Computed values

According to HSE06, Zn$_5$TeS$_4$ (space group I$\bar{4}$) has a calculated lowest direct bandgap of 2.96 eV and a calculated electronic band gap E$_g$ with SOC included of 2.84 eV. At the r2SCAN level, VW8 (space group I4/mmm) shows a calculated E$_g$ of 0.00 eV. At the r2SCAN level, the (1 $\bar{1}$ 0) facet of Gd$_8$AgGa$_7$O$_{24}$ (space group P$\bar{1}$) shows a surface energy σ of 1.28 J/m². At the HSE06 level, Ca$_3$V$_{12}$O$_{29}$(BO$_3$) (space group P1) shows an E$_f$ of -2.59 eV per atom. According to r2SCAN, K$_8$Tl$_3$Zn$_2$F$_{15}$ (space group I4mm) has a calculated density of 4.45 g/cc and an E$_{coh}$ of 3.69 eV per atom. According to HSE06, Ba$_2$SF$_2$ (space group P$\bar{3}$m1) has a calculated lowest direct bandgap of 4.61 eV and a calculated electronic band gap E$_g$ with SOC included of 4.40 eV. According to r2SCAN, V$_{La}^{×}$ in Cs$_{11}$La$_{13}$N$_2$Se$_3$S$_{20}$ (space group Pm) has a net magnetic moment of the vacancy supercell relative to the pristine supercell of 1 Bohr magnetons. At the r²SCAN+rVV10, with faces that a learned potential relaxed and DFT didn't level, Na$_2$Sr$_4$Be$_5$Si$_5$ (space group R3m) shows an energy of formation of a 5 nm nanocrystal based on surface slabs optimised with an ML potential instead of DFT of -0.129 eV per atom.